Computed values

1. Mg4Pd2GaAl (P-6m2), (11-20) surface, 4.4 Å film: BEEF-vdW (remark: doubtful: it includes the strain energy of another functional's geometry) surface energy 1.01 J/m2
2. Ca3Ga2Ge2(010) surface (Immm, #71), 11.1 Å thick: HSEsol (remark: doubtful: it includes the strain energy of another functional's geometry) surface energy 1.07 J/m2
3. LaYO3 (Pmn21): DFT-HSE06 volume 14.3 Å³/atom
4. pyrite-type lead dioxide(110) surface, 3.8 Å thick: SG4 (remark: doubtful: it includes the strain energy of another functional's geometry) surface energy 0.65 J/m2
5. W4Ir3RhNi16 (P-43m, #215): SG4 (remark: doubtful: it includes the strain energy of another functional's geometry) energy of mixing from WRhNi4 and WIrNi4 in the F-43m structure 0.324 meV/atom
6. Mg4ZrAg5 (P4/mmm): DFT-HSE06 density of states within about 0.2 eV of the Fermi level 0.400 states/eV per atom
7. CaMg2PBi (P3m1), (11-20) surface, 4.5 Å film: DFT-PBEsol electron affinity 3.20 eV
8. Mo4Cr (I4/m), neutral Mo-on-Cr antisite, 25-atom cell: HSE03 density of states within about 0.4 eV of the Fermi level 0.522 states/eV per atom